r2SCAN+D3(BJ) gives the (11-20) rhombohedral La2ZnVO6 surface (R-3) (11.1 Å slab) (remark: doubtful: it includes the strain energy of another functional's geometry) a specific surface energy of 1.3 J/m².

DFT-PBEsol gives the (100) orthorhombic Y3Pd surface (Pnma) (3.5 Å slab) an E_vac − E_F of 2.8 eV.